Computed values

When MnGeO<sub>2</sub> (Cmc2<sub>1</sub>) (-1% (010) biaxial strain) is calculated with LDA+U, the net spin moment is 0.00 Bohr magnetons per atom.
When InTaF<sub>6</sub> (R-3) is calculated with PBEsol (remark: doubtful), the ρ is 3.816 g/cm³, the a is 6.090 angstrom and the c lattice constant is 16.65 angstrom.